crystal; case; functional; remark; result
initially bare Co(0001), after adsorbing 14.3 H per nm²; reaction H(g) → H(surface), 0.63 nm² cell; rev-vdW-DF2//r²SCAN+rVV10; r2SCAN+rVV10 missed its lab check; mean reaction energy (from zero up to this coverage) -2.92 eV
rearranged form of fluorinated α-Al2O3(1-102), with terminal F and bridging F, after adsorbing 1.6 HF per nm²; reaction HF(g) → HF(surface, split or whole), 1.22 nm² cell; r²SCAN+rVV10; "not checked against measurements; a rebuilt layer, which a real surface needn't reach"; "mean reaction energy (from zero up to this coverage) -1.61 eV; mean reaction energy (from 0.8 per nm² up to this coverage) -2.29 eV"
OH/H-terminated AlN(10-10) (OH on every top Al, H on every top N) with 6.5 OH nm⁻² exchanged for Br; reaction OH(surface) + 1/2 Br2(g) → Br(surface) + 1/2 O2(g) + 1/2 H2(g), surface unit cell of 0.93 nm²; RPBE//r²SCAN+rVV10; "not checked against measurements; the starting surface has a lower form"; mean reaction energy (from zero up to this coverage) 2.17 eV
Au(100) surface carrying 8.9 adsorbed fluorine atoms per nm², with no termination before adsorption; reaction F(g) → F(surface), surface unit cell of 1.34 nm²; r²SCAN+rVV10; "this method missed its lab check; a rebuilt layer, which a real surface needn't reach"; mean reaction energy (from zero up to this coverage) -2.85 eV